First-principles data

| Compound | Symmetry | Case | Method | Result |
|---|---|---|---|---|
| Sb2AlP2As | I4/mmm | - | BEEF-vdW | bulk modulus 73 GPa |
| BaTi2O5 | Pnma | +1.6% uniaxial strain along [010] | r2SCAN | longest distance from Ba to its first shell of neighbours 3.087 Å; mean transverse strain -0.645 % |
| tetragonal Pd₂RhFe | P4/mmm | - | PBEsol | volume 14 Å³ per atom |
| trigonal CoMoTi | P3m1 | on the lattice of WMoCo | r2SCAN | theoretical band gap 0.0 eV |